{"formula": "fluorinated monoclinic HfO2(-111), with 18.3 F per nm²", "case": "surface Hf atom (bonded to 3 O and 4 F, and to F of the adsorbate; 2.0 Å below the adsorbate-free surface's top heavy atom) beside reacted SF4 (split into F3S (with no bond to the surface) and F (on Hf)), coverage 0.76 per nm²", "xc": "PBEsol ΔSCF on r²SCAN+rVV10 geometries", "remark": "its lab check passed, but had no case like this; the surface is metastable, as it has a lower form; its calibration, in a metal, may not carry over; other products may be lower; less sure for a transition metal in a compound", "Hf 4f7/2 binding energy (referenced to the vacuum level of the adsorbate-free surface, calibrated to one measured line) [eV]": 24.30}